{"compound": "AlGa5As4Sb2", "space_group": "P1, triclinic", "method": "r2SCAN+D3(BJ)", "remark": "doubtful: it includes the strain energy of another functional's geometry", "ΔE_mix vs. Imm2 Al3As2Sb and Imm2 Ga3As2Sb [meV/atom]": -0.496}